First-principles data

4H-SiC, Be atom occupying a C lattice site (BeC), 4H phase, carbon k position, q = -2, 1×10²⁶ defects/m³, no scattering by free electrons or holes
functional: r²SCAN + T-matrix and Boltzmann transport
remark: this method missed its lab check on dopants that give free carriers; the defect's scattering is probably a little low; the change in the bonds probably reaches beyond the atoms calculated
300 K lattice thermal conductivity k_⊥c: 289 W/(m·K)
lattice contribution to the thermal conductivity in the c direction at room temperature: 249 W/(m·K)